Crystal; Symmetry; Method; Strain at the best match to GaN(0001) that keeps its symmetry [%]; Smallest cell that fits GaN(0001) within 2% [Å²]; Strain at the best simple match to GaN(0001) that keeps its symmetry [%]; Strain at the best simple match to GaN(0001) [%]
Na₂AlSi₃ON₅; P3₁; r2SCAN; 0.1; 26; 0.1; 0.1